First-principles data

Formula; System; Theory; Remark; Result
amorphous SiO2 surface with 4.1 OH groups per nm²; band of the symmetric C-H stretch of CH2 bonded to C and Si (one mode per cell) at the reacting site after the step O-H* + Si(nPr)(OMe)3 → O-Si(nPr)(OMe)2* + MeOH, in-plane cell area of 1.5 nm²; rev-vdW-DF2; "not checked against measurements; one small patch, and a learned potential made the glass; the product may have lower forms"; infrared intensity (per cell, field normal to the surface) 0.0 km/mol
Si(100)-(2×1) with the dangling bond of each dimer atom saturated by H; "band of the scissor of CH2 bonded to C and N (mixed with the antisymmetric deformation of CH3 bonded to C; one mode per cell) at the reacting site after the step Si-H* + Hf(NEtMe)4 → Si-NEtMe* + HfH(NEtMe)3, in-plane cell area of 1.2 nm²"; rev-vdW-DF2; "not checked against measurements; the product may have lower forms"; infrared intensity (per cell, field normal to the surface) 0.6 km/mol
β-Si3N4(0001) surface terminated with 6.0 NH2 and 6.0 NH per nm²; "band of the rock of CH3 bonded to N (the highest in wavenumber of 3 such; 3 modes per cell) at the reacting site after the step N-H* + Hf(NMe2)4 → N-Hf(NMe2)3* + HNMe2, in-plane cell area of 1.5 nm²"; r2SCAN+rVV10; "not checked against measurements; the product may have lower forms"; infrared intensity (per cell, field normal to the surface) 14 km/mol
hydroxylated monoclinic HfO2(001) (bridging OH density 7.6 nm⁻²); band of the symmetric Si-C stretch of CH3 bonded to Si (one mode per cell) at the reacting site after the step O-H* + SiMe3(NMe2) → O-SiMe3* + HNMe2, in-plane cell area of 1.1 nm²; r2SCAN+rVV10; "not checked against measurements; the product may have lower forms"; infrared intensity (per cell, field normal to the surface) 0.0 km/mol
hydroxylated (0001) surface of α-Al2O3 at a bridging OH coverage of 15.3 nm⁻²; "band of the Al-O stretch of OH bonded to two Al (mixed with the motion of the slab's own bonds; one mode per cell) at the reacting site after the step O-H* + SiCl4 → O-SiCl3* + HCl, in-plane cell area of 1.4 nm²"; r2SCAN+rVV10; "not checked against measurements; the product may have lower forms; less sure, as it couples to atoms that were held"; infrared intensity (per cell, field normal to the surface) 23 km/mol
bare AlN(10-10); "band of the umbrella of CH3 bonded to Si (mixed with the umbrella of CH3 bonded to Al and Si; 2 modes per cell) at the reacting site after the step SiMe3(NMe2) → SiMe3* + NMe2*, in-plane cell area of 0.9 nm²"; PBEsol; "not checked against measurements; the product may have lower forms; rough, from few k-points"; infrared intensity (per cell, summed over both in-plane directions) 48 km/mol
hydrogen-covered germanium (111); band of the wag of AsH2 bonded to Ge (one mode per cell) at the reacting site after the step AsH3(g) + H* → AsH2* + H2(g) (at a surface Ge atom), in-plane cell area of 1.2 nm²; rev-vdW-DF2; "not checked against measurements; the product may have lower forms"; infrared intensity (per cell, field normal to the surface) 2.6 km/mol
hydroxyl-terminated bixbyite In2O3(111) with 3.4 bridging OH groups per square nanometer; "band of the skeletal bend at Mo bonded to Cl and three O (mixed with the skeletal bend at In bonded to six O; 3 modes per cell) at the reacting site after the step O-H* + MoO2Cl2 → O-MoO2Cl* + HCl, in-plane cell area of 1.8 nm²"; r2SCAN+rVV10; "not checked against measurements; the product may have lower forms"; infrared intensity (per cell, field normal to the surface) 8.2 km/mol